Computed values

Al5NiPt3 (space group P3m1), point defect Fe_Al (site 4 of 5), 1 of 20 replaced
functional: PBEsol
substitutional energy: 2.2 eV